r2SCAN+rVV10 shifted to the HSE06 gap gives NaSbH2Cl8 (C2/m, #12) a refractive index for 589 nm light polarised parallel to the b-axis of 1.75, a RI at 589 nm (vibration direction 10° from a) of 1.77 and an index of refraction at 589 nm almost perpendicular to the ab-plane of 1.80. r²SCAN predicts that CaF2 (P42/mnm, #136) has a mean Bader basin volume V_Bader of Ca of 11.9 Å³ and a mean Bader basin volume V_Bader of F of 17.8 Å³. r²SCAN gives Ir4ZrHf2Mg (R-3m, #166) a 5d-projected electron count per Hf site in the occupied bands of 3.0, a band center ε_5d − EF of occupied Hf states of -3.77 eV, a 4d-projected electron count per Zr site in the occupied bands of 3.0, a band center ε_4d − EF of occupied Zr states of -3.98 eV, a 5d-projected electron count per Ir site in the occupied bands of 8.1 and a band center ε_5d − EF of occupied Ir states of -3.58 eV. r²SCAN predicts that TiTa2Si2 (P4/mbm) has a N(EF) of 0.23 per eV per atom. r²SCAN gives AuCr2V3 (P4/mmm, #123) an intraband plasma frequency of 3.43 eV, a root-mean-square Fermi velocity of 2.76 ×10⁵ m/s, a ρ0λ product of 14.3 ×10⁻¹⁶ Ω m², a ħω_p,min of 3.06 eV, a maximum plasma frequency of 3.61 eV and a resistivity × MFP along the best axis of 13.5 ×10⁻¹⁶ Ω m². r2SCAN+rVV10 gives C8H12CuN6O6S2 (P21/c) a 2p-projected electron count per N site in the occupied bands of 2.8, a barycentre of the filled part of the N 2p band referenced to the valence band edge Ev of -5.52 eV, a 1s-projected electron count per H site in the occupied bands of 0.6, a barycentre of the filled part of the H 1s band referenced to the valence band edge Ev of -4.91 eV, a 3p-projected electron count per S site in the occupied bands of 3.8 and a barycentre of the filled part of the S 3p band referenced to the valence band edge Ev of -3.77 eV. r²SCAN gives Sr3B2S6 (C2/m, #12) a 2p-projected electron count per B site in the occupied bands of 2.3, a 3p-projected electron count per S site in the occupied bands of 4.9 and a barycentre of the filled part of the S 3p band referenced to the valence band edge Ev of -2.37 eV. r²SCAN gives AuNiLa2 (P21/m, #11) a La 5d PDOS at EF (states/eV/La atom) of 0.98, a La 4f PDOS at EF (states/eV/La atom) of 0.095, a Ni 3d PDOS at EF (states/eV/Ni atom) of 0.24 and an Au 5d PDOS at EF (states/eV/Au atom) of 0.052. r²SCAN gives Pd6Ni2Mo (C2/m, #12) a N(EF) of 1.03 per eV per atom. r²SCAN gives Y6CO3N2 (C2/m, #12) a 2p-projected electron count per N site in the occupied bands of 4.1 and a band center ε_2p − EF of occupied N states of -3.93 eV. r2SCAN+rVV10 shifted to the HSE06 gap gives RbI3 (Pnma, #62) a theoretical absorption onset energy minus bandgap of 0.11 eV, a photon energy hν at the 10 per micron onset of direct absorption of 2.74 eV, a linear absorption coefficient (direct transitions, 589 nm) of 0.00 per μm and an ideal solar cell efficiency η (thickness L = 0.5 μm, direct absorption) of 8.6 %. r²SCAN gives Sc3Pd2Al3 (P-62m) an atomic volume of 18.5 Å³/atom. HSE06 gives In2Ag2Te3S (C2, #5) a theoretical Eg (direct) of 1.06 eV, a theoretical band gap in the presence of spin-orbit coupling of 0.91 eV and a theoretical spin-orbit-corrected direct band-gap energy of 0.91 eV. r2SCAN shifted to the HSE06 gap predicts that HfCoAs (F-43m) has a linear absorption coefficient (direct transitions, 589 nm) of 0.00 per μm and an ideal solar cell efficiency η (thickness L = 0.5 μm, direct absorption) of 11.1 %. r2SCAN+rVV10 predicts that SnScRbI6 (P312, #149) has an energy above the hull (EAH) of 42 meV atom⁻¹, a cohesive energy of 3.08 eV per atom, a ρ of 4.17 g/cm3 and a formation energy E_f calculated with spin–orbit coupling (SOC) of -1.150 eV per atom. r²SCAN predicts that GaVMg14 (Amm2, #38) has a largest sphere-integrated spin magnetic moment of 2.97 μ_B. r²SCAN gives NbFe6Al6 (Immm) an intraband plasma frequency of 2.81 eV, a root-mean-square Fermi velocity of 2.57 ×10⁵ m/s, a ρ0λ product of 17.8 ×10⁻¹⁶ Ω m², a ħω_p,min of 2.50 eV, a maximum plasma frequency of 3.26 eV and a resistivity × MFP along the best axis of 13.5 ×10⁻¹⁶ Ω m². r²SCAN predicts that LiNpO6P (P-1, #2) has a formation enthalpy of -2.75 eV per atom. r²SCAN gives LaPd2Ga2 (P4/nmm) (remark: elastically unstable) a ρ of 8.32 g/cm3. r²SCAN gives Pd4Mg (I4/m, #87) a rigidity modulus of 52.1 GPa, a modulus of elasticity in tension of 140 GPa, a transverse contraction ratio of 0.35, a ρ of 9.87 g/cm3, a bulk modulus B of 151 GPa and a universal anisotropy factor AU of 1.4. r²SCAN gives Ga2AuCuY (P4/nmm, #129) a formation enthalpy of -0.57 eV per atom. r2SCAN+rVV10 predicts that Hg3TeS2 (Cc, #9) has a 3p-projected electron count per S site in the occupied bands of 5.0 and a band center ε_3p − EF of occupied S states of -3.03 eV. r²SCAN gives BiAg2O3 (Pnn2, #34) a single-crystal elastic constant C44 of 18.3 GPa, a single-crystal elastic constant C55 of 2.2 GPa and a single-crystal elastic constant C66 of 19.5 GPa. r²SCAN predicts that Al2GaAuCa (I4mm, #107) has a wavelength of the reflectance dip of 720 nm and a reflectance at the dip minimum of 47 %.